Simulation summary

Formula  Space group  Theory  Formation energy [eV per atom]
SrCaPd₂P₂  P-6m2  DFT (r2SCAN)  -1.12